Computed values

| Crystal | Space group | Method | Result | experiment |
|---|---|---|---|---|
| LaNi2 | P6/mmm | PBE | density 7.30 g/cm³; energy above competing phases 19 meV/atom; cohesive energy 4.90 eV/atom; states at Fermi level 1.35 per eV per atom | - |
| UAgBa$_2$O$_6$ | I4/mmm, tetragonal | r²SCAN+U | density 7.40 g/cm³; energy above competing phases 59 meV/atom | - |
| NiScAs | F$\bar{4}$3m, cubic | r2SCAN | density 6.10 g/cm³; energy above competing phases 7 meV/atom; cohesive energy 4.93 eV/atom | - |
| IrTi$_2$Sc$_2$B$_5$ | Cmcm, orthorhombic | r2SCAN | density 6.47 g/cm³; energy above competing phases 55 meV/atom; cohesive energy 6.54 eV/atom; states at Fermi level 0.20 per eV per atom | - |
| Ga$_2$Ni$_6$Si | P$\bar{6}$2m, hexagonal | PBE | density 8.23 g/cm³; cohesive energy 4.65 eV/atom; states at Fermi level 0.64 per eV per atom | - |
| cobalt phosphosulfide | P2$_1$3, cubic | PBE | density 5.10 g/cm³; cohesive energy 4.43 eV/atom | CoPS (pyrite-type derivative, tetragonal): density 5.08 g/cm³ (298 K, X-ray density) |
| Sr$_2$MnO$_4$H | P2$_1$, monoclinic | r²SCAN+U+rVV10 | density 4.98 g/cm³; energy above competing phases 19 meV/atom | - |
| Cs2MgGe4 | Fddd | r2SCAN | density 3.54 g/cm³; energy above competing phases 92 meV/atom; cohesive energy 2.84 eV/atom | - |
| MnCaO$_2$ | Fd$\bar{3}$m, cubic | r2SCAN | density 4.33 g/cm³; energy above competing phases 47 meV/atom; cohesive energy 5.26 eV/atom | - |
| PHClF | P$\bar{1}$, triclinic | r²SCAN+D4 | density 1.87 g/cm³; energy above competing phases 151 meV/atom | - |
| NdSeS | Immm, orthorhombic | r²SCAN+rVV10 | density 5.43 g/cm³; energy above competing phases 32 meV/atom | - |
| MnLa$_2$As$_2$S | Pmmn, orthorhombic | r2SCAN | density 5.48 g/cm³; cohesive energy 4.91 eV/atom; states at Fermi level 0.02 per eV per atom | - |
| Co2Pd2Pt | I4/mmm | r2SCAN | density 12.86 g/cm³; energy above competing phases 14 meV/atom; cohesive energy 4.73 eV/atom; states at Fermi level 0.68 per eV per atom | - |
| lanthanum vanadite | C2/c, monoclinic | r²SCAN+U+rVV10 | density 6.59 g/cm³ | - |
| Ba$_2$CaB$_2$O$_6$ | C2/m, monoclinic | r2SCAN | density 4.72 g/cm³; energy above competing phases -35 meV/atom; cohesive energy 6.34 eV/atom | - |
| SrCo(AsO4)(OH) | P212121 | r²SCAN+U | density 4.72 g/cm³; energy above competing phases -27 meV/atom | - |